{"formula": "H2O2 adsorbed on bare bixbyite-structured In2O3(111)", "case": "undissociated, 0.56 molecules/nm²", "xc": "r2SCAN+rVV10", "remark": "at best metastable, as a reacted form is lower in r2SCAN+rVV10", "shortest bond from adsorbate O to surface In [Å]": 2.36, "shortest hydrogen bond (O-H···O), adsorbate H to acceptor [Å]": 1.57, "largest change in O-H bond length on adsorption [Å]": 0.064, "maximum adsorption-induced O–O bond length change [Å]": 0.006}